Within r2SCAN, SnSiC₂ (P6₃mc) is found to have a hole mass (harmonic mean over directions) of 0.499 m_e.

Within PBE, TaNbSe5 (Cmcm) (at 3 GPa) is found to have a volume of 37.2 Å³ per atom.

In₂GaAlAs₄ (P3m1) was studied in PET-MAD-S 1.6 (machine-learned potential), where its volume equals 25.6 Å³ per atom.

Within PBEsol, HfGeSi₂O₈ (I-4m2) is found to have a density of 5.938 g/cm³, a mean distance to the nearest neighbour of 1.699 Å, a lattice constant a of 6.375 Å, a lattice constant c of 5.989 Å and a mean distance from the Ge site to its 8 nearest neighbours of 2.109 Å.

Within PBE, V₂O₃ (R-3m) (P = 8 GPa) is found to have a calculated band gap of 0.00 eV. When V2O3 (phase not stated) at ambient pressure is measured, the band gap is 0.6 eV (approximate, insulating phase below about 150 K).

Within SevenNet-0 (machine-learned potential), ZnAl₂O₄ spinel (+1.2% (001) biaxial strain) is found to have an energy relative to the unstrained cell of 2.044 meV/atom and a mean in-plane stress, positive in tension of 2.764 GPa.

Pb₂ZrTiO₆ (Pmm2) (-2.25% (100) biaxial strain) was studied in SevenNet-0 (machine-learned potential), where its volume equals 13.7 Å³ per atom.

Co2In3Si (Fd-3m) was studied in PBE, where its formation energy equals 0.03 eV per atom.

wurtzite GaN (P63mc) (-2% uniaxial strain along [1-100]) was studied in PBEsol, where its lowest optical phonon at the zone centre (negative if imaginary) equals 134.2 cm⁻¹.

Within optB88-vdW, SnPbZrTiO₆ (Imm2) (+2.4% (001) biaxial strain) is found to have a hole mass (harmonic mean over directions) of 0.648 m_e.

VTaC₂ (R-3m) was studied in PBE, where its density equals 10.41 g/cm³, its mean distance to the nearest neighbour equals 2.153 Å, its lattice constant a equals 3.081 Å, its lattice constant c equals 14.89 Å and its mean distance from the C site to its 6 nearest neighbours equals 2.169 Å.

Within PW91, MgCdHg₂Te₄ (Pmm2) (ε_[001] = -1.5%, uniaxial) is found to have a calculated band gap of 0.40 eV.

Within PBE, InGa₃AlSb₅ (Imm2) is found to have a formation energy of -0.14 eV per atom.

YPb3 (Pm-3m) was studied in PBEsol, where its density of states within about 0.2 eV of the Fermi level equals 0.587 states/eV per atom and its mean Fermi velocity equals 6.534 10⁵ m/s.

Within PBEsol, InGa2As3 (I-4m2) is found to have a lattice constant a of 4.101 Å, a lattice constant c of 17.46 Å, a density of 5.417 g/cm³ and a mean distance to the nearest neighbour of 2.491 Å.

InY₂AlN₄ (P3m1) (P3m1 site ordering, fraction of unlike pairs = 10%) was studied in MACE-MPA-0 (machine-learned potential), where its volume equals 15.9 Å³ per atom.

Within PBEsol, W₃GeSi₅ (Fmm2) (+4.5% (001) biaxial strain) is found to have an energy relative to the unstrained cell of 79.59 meV/atom and a mean in-plane stress, positive in tension of 19.10 GPa.

Within PBEsol, Si₅Ge₂Sn₃ (R3m) (P = 1.5 GPa) is found to have a change in volume of -2.173 %.

Within MACE-MPA-0 (machine-learned potential), LuCo4Ni (P-6m2) (remark: without LO-TO splitting) is found to have a highest zone-center phonon frequency of 287 cm⁻¹.

Within PBE, K₃Cl₂Br (I4/mmm) is found to have a volume of 34.4 Å³ per atom.

Within PBE, Co₃B (P-3m1) is found to have a net magnetic moment of 0.75 μB per atom. Experiment gives Co3B (Pnma) a saturation moment per atom of 0.84 μB (printed per 3d atom).

Nb₂GeO₆ (P-3m1) was studied in SevenNet-0 (machine-learned potential), where its lowest optical phonon at the zone centre (negative if imaginary) equals -210.9 cm⁻¹.

α-LiAlO₂ was studied in PBE, where its bulk modulus equals 142 GPa.

Within PBE, a two-dimensional crystal of GeSb₂Se₂Te₂ (biaxial strain ε_∥ = -0.75%) (remark: doubtful) is found to have an ionization potential of 5.64 eV.